Computed values

crystal  space group  case  method  remark  net magnetic moment μ [μB/atom]
CuCrSe2 (copper chromium diselenide)  R3m  -  HSE12  -  0.75
Cu2CrScO4  C2/m  -  AM05+U  -  0.00
VFe3  Pm-3m  under uniaxial strain of +1% in the [111] direction  r²SCAN  doubtful  1.19
Li2ReBr4Cl2  P-1  -  GGA-PBEsol  not the ground state  0.33
WFe2ScN  P4/mmm  -  r2SCAN+SOC  -  0.00
Hf2VTiN4  Pmm2  -  GGA-PBEsol  -  0.06
HfNb2MoO6  R3  -  MS-PBEl  -  0.00
Fe2Co3Ni  C2/m  -  GGA-PBEsol  -  1.75
Ni5Pb  Cmmm  -  HSE06  doubtful: it relaxed to a cell whose proportions differ from the given one's by over 8%  0.66
MoCo8  I4/mmm  -  r²SCAN  -  1.47
MnFe7  Fm-3m  -  HSE03  -  3.18
Fe2Sb2O7  C2/m  on the lattice of Fe2As2O7  HSE12s  doubtful: it relaxed to a cell whose proportions differ from the given one's by over 8%  0.73
VSe2  R-3m  on the lattice of TaSe2  HSE06+D3(BJ)  -  0.35
Sr2MnPbTe4  P2/m  -  PBEsol+SOC  -  0.62
PbFe2I6  C2/m  -  r2SCAN+rVV10  -  0.89
chalcopyrite AgFeSe2  -  -  HSE06  -  0.00